Zr3CN2 (P6322) by DFT (r2SCAN) (remark: doubtful: it includes the strain energy of another functional's geometry) → enthalpy of mixing ΔH_mix from the P63/mmc end members ZrN and ZrC -0.380 meV atom⁻¹